## MgCd2Hg2O5 (space group P1)
MACE-MPA-0 (machine-learned potential) results
remark: doubtful: the cell and its end members may not have kept one structure
energy relative to the composition-weighted average of MgCd4O5 and MgHg4O5 in their I-4 forms: 0.860 meV/atom

## MgCd3HgO5 (space group P1)
DFT-r2SCAN results
remark: doubtful: the cell and its end members may not have kept one structure
energy relative to the composition-weighted average of MgCd4O5 and MgHg4O5 in their I-4 forms: -2.585 meV/atom